| formula | symmetry | functional | result |
|---|---|---|---|
| As2 Y3 | P-3m1 | r2SCAN+rVV10 | interband imaginary permittivity ε″ at 3 eV 7.2; interband imaginary permittivity ε″ at 5 eV 8.3 |
| Au2 Sc3 Zn1 | P4/mmm | DFT-r2SCAN | interband imaginary permittivity ε″ at 3 eV 8.7; interband imaginary permittivity ε″ at 5 eV 7.8 |
| Al5 Pd4 Rh1 | P4/mmm | DFT-r2SCAN | interband imaginary permittivity ε″ at 0.5 eV 54; interband imaginary permittivity ε″ at 0.75 eV 22; interband imaginary permittivity ε″ at 1 eV 14; interband imaginary permittivity ε″ at 1.25 eV 6.3; interband imaginary permittivity ε″ at 1.5 eV 3.9; interband imaginary permittivity ε″ at 2 eV 3.4 |
| Sc4RhAl3 | P4/mmm | DFT-r2SCAN | interband imaginary permittivity ε″ at 0.5 eV 25; interband imaginary permittivity ε″ at 0.75 eV 17; interband imaginary permittivity ε″ at 1 eV 16; interband imaginary permittivity ε″ at 1.25 eV 21; interband imaginary permittivity ε″ at 1.5 eV 33; interband imaginary permittivity ε″ at 2 eV 27 |
| ScSi2 | Cmcm | DFT-r2SCAN | interband imaginary permittivity ε″ at 3 eV 17; interband imaginary permittivity ε″ at 5 eV 12 |
| MgZr2Ru5B2 | P4/mbm | DFT-r2SCAN | interband imaginary permittivity ε″ at 3 eV 22; interband imaginary permittivity ε″ at 5 eV 12 |
| Al1 Pt6 Ta1 | P4/mmm | DFT-r2SCAN | interband imaginary permittivity ε″ at 3 eV 27; interband imaginary permittivity ε″ at 5 eV 9.1 |
| Hf4 N3 | I4/mmm | DFT-r2SCAN | interband imaginary permittivity ε″ at 3 eV 14; interband imaginary permittivity ε″ at 5 eV 4.9 |
| Sc2 Zn1 | Cmcm | DFT-r2SCAN | interband imaginary permittivity ε″ at 0.5 eV 62; interband imaginary permittivity ε″ at 0.75 eV 32; interband imaginary permittivity ε″ at 1 eV 28; interband imaginary permittivity ε″ at 1.25 eV 25; interband imaginary permittivity ε″ at 1.5 eV 17; interband imaginary permittivity ε″ at 2 eV 16 |
| Au1 Ca1 Pd3 | Imma | DFT-r2SCAN | interband imaginary permittivity ε″ at 3 eV 9.8; interband imaginary permittivity ε″ at 5 eV 5.1 |
| Ga1 Ni2 Te3 | P-3m1 | r2SCAN+rVV10 | interband imaginary permittivity ε″ at 3 eV 12; interband imaginary permittivity ε″ at 5 eV 6.6 |
| TaIrTe4 | Cm | r2SCAN+rVV10 | interband imaginary permittivity ε″ at 3 eV 12; interband imaginary permittivity ε″ at 5 eV 11 |
| Al1 Au2 Pd8 | C2/m | DFT-r2SCAN | interband imaginary permittivity ε″ at 0.5 eV 92; interband imaginary permittivity ε″ at 0.75 eV 70; interband imaginary permittivity ε″ at 1 eV 49; interband imaginary permittivity ε″ at 1.25 eV 37; interband imaginary permittivity ε″ at 1.5 eV 28; interband imaginary permittivity ε″ at 2 eV 18 |
| Ir1 La1 Pd1 Si2 | I-4m2 | DFT-r2SCAN | interband imaginary permittivity ε″ at 3 eV 8.3; interband imaginary permittivity ε″ at 5 eV 8.4 |
| F6 K2 Mg1 Na1 | Fm-3m | DFT-r2SCAN | interband imaginary permittivity ε″ at 3 eV 0.00; interband imaginary permittivity ε″ at 5 eV 0.00 |
| La3 Sr1 Zn4 | P4/mmm | DFT-r2SCAN | interband imaginary permittivity ε″ at 0.5 eV 66; interband imaginary permittivity ε″ at 0.75 eV 38; interband imaginary permittivity ε″ at 1 eV 30; interband imaginary permittivity ε″ at 1.25 eV 27; interband imaginary permittivity ε″ at 1.5 eV 23; interband imaginary permittivity ε″ at 2 eV 19 |